La-substituted wurtzite GaN (8.33% cation-site substitution), (0001) film, -1% biaxial strain, one Ga₄₄La₄N₄₈ SQS, lowest-barrier unconstrained switching path found, 48 f.u. by DFT-LDA (remark: not checked against measurements) => energy barrier to polarisation reversal, ΔE_b 89.1 meV per formula unit